| compound | system | functional | d_min(H_molecule–Ru_surface) [angstrom] | h(Ru) of the precursor above the uppermost heavy atom of the unperturbed layer [angstrom] | adsorbate net charge from Bader analysis [e] |
|---|---|---|---|---|---|
| bare Ru(0001) | (1-ethyl-1,4-cyclohexadiene)(ethylbenzene)ruthenium adsorbed on a full inhibitor layer of aniline (bound by aniline → C6H6N* + ½ H2; 1.9 per nm²), 1.57 nm² cell | r²SCAN+rVV10 | 2.94 | 3.3 | -0.03 |